orthorhombic C3Ca4Ir2NPt2 (Fmmm)
functional: optB86b-vdW
calculated band gap: 0.00 eV

tetragonal Ga6HfTi (P4/mmm)
functional: DFT (PBEsol)
calculated band gap: 0.00 eV

monoclinic LaN6Y5 (C2/m)
functional: HISS
calculated band gap: 1.59 eV

Ba2CdC3N6 (C2/m)
functional: DD-RSH-CAM
calculated band gap: 4.99 eV

monoclinic Ga5Sc4Si3 (Cm)
functional: r²SCAN+D3(BJ)
calculated band gap: 0.00 eV

trigonal BiCl6Tl (P312), constrained to the InBiCl6 lattice
functional: HSE06+D3
calculated band gap: 2.99 eV

tetragonal GeN4Sc2Zn (I-4), (110) plane strained biaxially by +1.6%
functional: HISS
calculated band gap: 4.46 eV

orthorhombic AuCs2I (Cmcm)
functional: DD-r²SCANH
calculated band gap: 2.19 eV

orthorhombic AgTeTl (Pnma)
functional: HSE06 hybrid DFT
calculated band gap: 1.12 eV

trigonal AgInS2 (P3m1)
functional: r2SCAN meta-GGA
calculated band gap: 1.18 eV
measured: AgInS2 (chalcopyrite, I-42d): band gap = 1.9 eV (298 K, low-temperature form)

Al5As2Sb3 (R-3m)
functional: r2SCAN meta-GGA
calculated band gap: 0.00 eV

orthorhombic O8Se3Te (Ama2), -1% [010] uniaxial strain
functional: r²SCAN+D3(BJ)
calculated band gap: 3.58 eV

orthorhombic FeO (Cmcm)
functional: SCAN+rVV10
calculated band gap: 0.00 eV

Y2GeC (R-3m), on the lattice of Y2SnC
functional: r2SCAN meta-GGA
calculated band gap: 0.00 eV

ZrVCSi (P-3m1), on the lattice of TiVCSi
functional: HSE06 hybrid DFT
calculated band gap: 0.00 eV

monoclinic AuKRbSb (P21/m), constrained to the RbKAuAs lattice
functional: BEEF-vdW
calculated band gap: 1.15 eV